DFT results

PBEsol run on α-cristobalite SiO2(101) with 4.9 single silanols per nm², band of the antisymmetric Si-O stretch of O bonded to two Si (one mode per cell) at the reacting site before the step O-SiMe3* + MoO2Cl2 → O-MoO2Cl* + SiMe3Cl (earlier: SiMe3(NMe2) binds at O-H and loses NMe2 as HNMe2), 1.6 nm² cell (remark: such values missed their lab check in r2SCAN+rVV10) finished: harmonic wavenumber = 1056 cm-1